Formula & Symmetry & System & Functional & Remark & Result \\
\hline
Fe$_{4}$Pd$_{3}$Ni & C2/m, monoclinic & - & hybrid DFT (HSE06) & doubtful: it includes the strain energy of another functional's geometry & formation energy from the elements -0.22 eV atom⁻¹ \\
TaCo$_{5}$Al$_{4}$ & P4/mmm, tetragonal & - & MACE-MPA-0 (machine-learned potential) & - & formation energy from the elements -0.52 eV atom⁻¹ \\
(110)-oriented MnFe$_{2}$Ni$_{3}$ surface & Amm2, orthorhombic & slab thickness = 4.9 Å & BLYP & doubtful: it includes the strain energy of another functional's geometry & surface energy per unit area 1.93 J m-2 \\
Ga2TeS & Cm & Zn substituting for Ga (site 1 of 6), 1 in 18 & PBEsol+D3 & doubtful: it includes the strain energy of another functional's geometry & energy of substitution 0.53 eV \\
monoclinic Pd2 S4 U1 & C2/c & phosphorus on the sulfur site, 1 of 16 replaced & DFT (PBEsol) & - & a-axis length 8.975 Å; cell length b 11.80 Å; cell parameter along the c axis 6.334 Å; average distance from the dopant site to its 2 nearest neighbors 2.301 Å; volume change per atom -1.379 % \\
Ba3La6Co2Cu & P-31m & - & hybrid DFT (HSE06) & - & density of states within about 0.4 eV of the Fermi energy 1.043 states/eV per atom \\
(11$\bar{2}$0)-oriented Ga$_{2}$Al$_{2}$BAs$_{5}$ surface & R3m, rhombohedral & slab thickness = 7.8 Å & WC & doubtful: it includes the strain energy of another functional's geometry & surface energy per unit area 0.65 J m-2 \\
YZn$_{6}$Ga$_{2}$ & P4/mmm, tetragonal & - & HSE03 & - & density of states within about 0.4 eV of the Fermi energy 0.227 states/eV per atom \\